First-principles data

Q: What does DFT-r2SCAN give for an added hydrogen atom in amorphous Ta₅₀C₂₅N₂₅ (in one cell, at the highest saddle of the easiest endless path, with nearby atoms Ta 1.74, Ta 1.75, N 1.89, Ta 2.06 Å away, without zero-point energy) (remark: not checked against measurements; for H in metallic glasses such barriers are mostly above the measured ones; a learned potential made the glass)?
A: The activation energy for permeation per atom relative to H₂ gas is 1.04 eV and the energy barrier to diffusion E_diff is 1.63 eV.